Computed values

formula; symmetry; system; functional; remark; result
Ta2AlC; R3m; neutral Ta interstitial, 28-atom cell; r2SCAN+SOC; -; density of states within about 0.4 eV of the Fermi energy 0.334 states/eV per atom
Sr4Bi2O; P2_1/m, No. 11; neutral Bi interstitial, 28-atom cell, from the pure elements; r2SCAN+D3(BJ)-ATM; doubtful: it includes the strain energy of another functional's geometry; E_form 0.57 eV
BaSbSe2F; P21/c; sheet, 2 layers; HSE06+D3; -; VBM depth below vacuum 6.07 eV
Sr2SnO4; P4_2/ncm, No. 138; substitutional Pd impurity at the Sn site, 1 in 4; MS0; doubtful: it includes the strain energy of another functional's geometry; substitution energy E_sub 3.47 eV